Computed values

compound	symmetry	case	method	remark	result
amorphous In-Ga-Zn oxide (In:Ga:Zn = 1:1:4)	-	O atom (bonded to 1 Ga and 3 Zn; 2.79 Å from the defect) at an O vacancy (charge +2; the missing O was bonded to 1 Ga and 3 Zn; nearest metals Ga at 1.8 Å, Zn at 2.0 Å, Zn at 2.3 Å, Zn at 2.5 Å and Ga at 2.9 Å)	LAK on r²SCAN geometries	such values missed their lab check; a learned potential made the glass	¹⁷O NMR quadrupolar coupling parameter C_Q -2.69 MHz
reaction O2* → 2 O* on Rh(111) precovered with 1.3 hfac per nm²	-	1.57 nm² cell, hfac: hexafluoroacetylacetonate	r²SCAN+rVV10//rev-vdW-DF2	the same calculation in rev-vdW-DF2 missed its lab check on clean surfaces' barriers; any barrier to entering the layer is left out; the slab's lower magnetic state isn't used	transition-state energy referenced to the vapour-phase reactant -1.51 eV
the reaction SiH2I2* → SiH2I* + I* on Ni-terminated δ-Ni2Si(100) (axes b < a < c) precovered with 2.9 PF3 per nm²	-	1.05 nm² cell	optB88-vdW//rev-vdW-DF2	the same calculation in rev-vdW-DF2 missed its lab check on clean surfaces' barriers; the layer rearranges into a higher form than its reference, and a lower one may exist; a pose with a barely broken bond is lower; an adsorbate has partly split; an adsorbed state may be short-lived; it may split as it lands	forward barrier E_a,fwd, referenced to the adsorbed reactant 0.28 eV
CuAl2	I4/mcm	free-standing 0.57 nm thick (110) film, 5 atomic layers, both faces Al-terminated and cut 1.35 Å above the next Al layer, with 4.9 Cl atoms/nm² adsorbed in an ordered layer on the top face, 300 K, current along [1-1-1]	DFT-r2SCAN	not checked against measurements	width-normalized ballistic conductance at ΔE_F = +0.2 eV 3.29 G₀/nm
silylation channel of the gas-phase ReCl5 + SiHCl3 reaction leading to Re(SiCl3)Cl4 + HCl	-	-	r²SCAN-D4//ωB97X-D3(BJ)	not checked against measurements; strong spin-orbit coupling is left out; an atom bridges the metal and another atom in the product	298 K reaction enthalpy 57.3 kJ mol⁻¹
interstitial O atom in the subsurface layers of the Ni/Si-terminated NiSi(010) slab	-	lattice axes b < a < c, O coverage 5.2 nm⁻² (3 atoms per cell), most weakly bound adatom in its most stable site between 2.15 and 4.3 Å deep, other adatoms remaining on the surface	rev-vdW-DF2	metastable, as a structure with a displaced host atom lies lower	lowest of three vibrational eigenfrequencies with only the O atom free to move 245 cm-1; O local vibrational mode (LVM) frequency, middle of three, host frozen 369 cm-1; frozen-host frequency of the hardest of the three vibrational modes of the oxygen atom 555 cm-1
CdTe	F-43m, no. 216	(111)[-1-12] shear loading, all other σ_ij = 0	DFT-r2SCAN	-	true (Cauchy) shear stress when sheared by 21% 2.80 GPa; true (Cauchy) shear stress when sheared by 24.5% 3.29 GPa
diffusion of the pair of substitutional Al and a vacancy on Ti sites along the Σ11 (113)[1-10] symmetric tilt grain boundary in rock-salt TiN	-	-	RPBE	not checked against measurements; not relaxed in its magnetic state	E_segr vs the same defect in bulk TiN (<0 = bound) -0.80 eV
amorphous GeS2	-	one CO2 molecule, at one cell's bottleneck, centred 1.87 Å from the nearest atom of the undisturbed glass, closest contact O to S 2.87 Å	r²SCAN+rVV10	a learned potential made the glass	hopping distance for the barrier crossing 3.5 angstrom; greatest start-to-end displacement of an atom of the glass matrix in the activated hop 1.5 angstrom; migration energy E_m for that individual jump from its shallower side, computed with coarser settings 0.09 eV; migration energy E_m for that individual jump from its deeper side, computed with coarser settings 0.42 eV
aqueous Si–N cleavage of the Si(NH2)2F-N(SiH3)2 cluster model of SiN_x with water as the reactant and NH3 as the promoter	-	3 additional explicit water molecules, 1 M etchant, associative mechanism	PBE0-D3(BJ)/SMD//B3LYP-D4	this method missed its lab check	Gibbs free energy of association of the separated reactants into the reactant complex at 25 °C 23.2 kJ mol⁻¹; free energy of the Si–O bond-forming transition state TS1 relative to the isolated reactants at 25 °C 45.6 kJ mol⁻¹; ΔG of the first intermediate (adduct) vs. separated reactants at 25 °C 34.3 kJ mol⁻¹; free energy of intermediate 2 (an adduct) with respect to the isolated reactants at 25 °C 22.1 kJ mol⁻¹; G_rel of the 3rd intermediate (adduct, T = 25 °C, zero at isolated reactants) -10.8 kJ mol⁻¹; ΔG(INT4) vs. separated reactants (adduct, 25 °C) 30.0 kJ mol⁻¹
isolated slab with 6 metal-atom layers built from bulk P21/c ZrO2 in the (001) orientation	-	2×1 cell, bare faces, 1 tantalum in place of zirconium and 1 nitrogen in place of oxygen per 54 Å² cell, dopants in the second cation layer	r²SCAN+rVV10	not checked against measurements	doping energy with monoclinic TaON as Ta reservoir and monoclinic ZrO2 as product phase 0.368 eV per Ta; vacuum-level step change ΔΔE_vac (doped minus undoped, dopant side minus opposite side) 0.27 eV
an O vacancy near the interface of amorphous SiO2 on monolayer MoS2	-	4.5 Å into the amorphous SiO2 from interface 1, total charge +1, reaction: Si-H-Si → Si-Si + H on a nearby anion	r²SCAN+rVV10 + harmonic transition-state theory	one path at one site in one model; only H's modes are counted; no tunnelling; not checked against measurements	forward H/D kinetic isotope effect at 125 °C 2.1; forward H/D kinetic isotope effect at 400 °C 1.7